Task: estimate the r2SCAN meta-GGA result for CsIO6Pt (P312, no. 149).
Answer: volume per atom 18 Å^3/atom

Task: estimate the HLE17 result for Ir3Mn2RhTa2 (Fmmm, no. 69).
Answer: net magnetization 1.0 Bohr magnetons per atom

Task: estimate the r2SCAN meta-GGA result for GeN8Si5 (F-43m, no. 216) (+0.8% uniaxial strain along [111]) (remark: without LO-TO splitting).
Answer: highest-frequency Γ mode without LO–TO splitting 980 1/cm

Q: What does DFT (PBEsol) give for AgTaCl6 (R-3) (-0.75% biaxial strain in the (0001) plane)?
A: The energy relative to the unstrained structure is 0.253 meV atom⁻¹ and the mean in-plane stress σ∥ (positive = tensile) is -0.232 GPa.

Task: estimate the r2SCAN meta-GGA result for AsBeK2PRb2 (R3m, no. 160).
Answer: lowest zone-center optical phonon frequency (negative if imaginary) 37.30 1/cm, one-third of the trace of the high-frequency dielectric tensor 4.116 and directionally averaged long-wavelength refractive index 2.029

Task: estimate the r2SCAN+SOC result for Mg4IrCu (I422) (at 10 GPa).
Answer: volume per atom 16 Å^3/atom

Q: What does DFT (PBEsol) give for Al2GaN4Sc (R3m, no. 160)?
A: The elastic tensor component C13 is 87.83 GPa, the elastic tensor component C33 is 544.1 GPa, the elastic tensor component C44 is 133.2 GPa, the VRH Poisson's ratio is 0.229, the vL (polycrystal) is 9.473 km s⁻¹ and the polycrystalline shear wave velocity is 5.618 km s⁻¹.

Task: estimate the r2SCAN meta-GGA result for Al2CaTe4 (P4/nbm, no. 125) (+1% biaxial strain in the (001) plane, other dimensions held).
Answer: static dielectric constant ε0 14

Task: estimate the r2SCAN meta-GGA result for Hf2N3Na (P-3m1, no. 164) (+0.5% biaxial strain in the (0001) plane).
Answer: energy relative to the unstrained structure 0.967 meV atom⁻¹ and mean in-plane stress σ∥ (positive = tensile) 2.440 GPa

Task: estimate the HSE03 result for AlGaPt2Sr (I-4m2, no. 119).
Answer: lowest zone-center optical phonon frequency (negative if imaginary) 93.57 1/cm

Q: What does r2SCAN meta-GGA give for PbSSeSn (R3m, no. 160) (at 2 GPa)?
A: The lowest zone-center optical phonon frequency (negative if imaginary) is 19.82 1/cm.

Task: estimate the r2SCAN meta-GGA result for CdMg5Te6 (P31m, no. 157).
Answer: calculated direct band gap 2.726 eV